DFT results

We ran PBEsol on CaMgAgGa intermetallic (space group F-43m) (remark: without LO-TO splitting) and found that its highest zone-center phonon is 220 cm⁻¹.

We ran HSE06 on RuRhSn4 (space group I422) (remark: doubtful) and found that its density of states within about 0.4 eV of the Fermi level is 0.341 states/eV per atom and its energy of mixing from RuSn2 and RhSn2 in the I4/mcm structure is -11.99 meV/atom.

We ran HSE06 on ZrV2CuN (space group P4/mmm) and found that its lowest optical phonon at the zone centre (negative if imaginary) is 94.05 cm⁻¹.

When InCu intermetallic (space group P6<sub>3</sub>/mmc) (at 5 GPa) is calculated with SOGGA (remark: without LO-TO splitting), the highest zone-center phonon is 283 cm⁻¹.

When the sodium lead sulfide Na<sub>2</sub>Pb<sub>2</sub>S<sub>3</sub> (space group C2/m) is calculated with optB88-vdW, the electron effective mass is 0.48 electron masses.

When Zn<sub>5</sub>S<sub>2</sub>Se<sub>2</sub>Te (space group I-4m2) is calculated with PBEsol, the bulk modulus is 66 GPa.

We ran r2SCAN+SOC on the cesium zinc scandium fluoride CsZnScF<sub>6</sub> (space group P312) and found that its volume is 18.7 Å³ per atom.

When CsCl-type AlRu (+1.5% shear strain between [001] and [110]) is calculated with HSEsol, the density of states within about 0.2 eV of the Fermi level is 0.611 states/eV per atom, the mean Fermi velocity is 6.910 10⁵ m/s, the energy relative to the unstrained cell is 1.271 meV/atom and the shear stress is 2.109 GPa.

When HfNiSi4 (space group R-3m) is calculated with MS0, the volume is 15.3 Å³ per atom.

When ordered AlAs<sub>0.25</sub>Sb<sub>0.75</sub> (space group Pmm2) is calculated with TPSS, the formation energy is -0.20 eV per atom.

When the molybdenum ruthenium aluminum nitride Mo<sub>4</sub>RuAlN<sub>2</sub> (space group P-6m2) is calculated with r2SCAN, the formation energy is -0.18 eV per atom.

When the copper manganese selenide Cu<sub>4</sub>MnSe<sub>4</sub> (space group I-42m) (at 8 GPa) is calculated with HSE06, the density of states within about 0.2 eV of the Fermi level is 0.318 states/eV per atom, the spin polarisation near the Fermi level is 50.17 % and the largest spin moment on one atom is 4.076 μB.